Simulation summary

| compound | method | remark | log10 of the forward rate constant in s⁻¹ (200 °C) | log10 of the forward rate constant in s⁻¹ (300 °C) | log10 of the forward rate constant in s⁻¹ (400 °C) | log10 of the backward rate constant in s⁻¹ (300 °C, per site at unit coverages) |
|---|---|---|---|---|---|---|
| CH$_2$OH* → CH$_2$* + OH* on Si-terminated Mo$_5$Si$_3$(110) | harmonic transition-state theory on rev-vdW-DF2 | this method missed its lab check on barriers | 8.9 | 9.6 | 10.1 | -1.8 |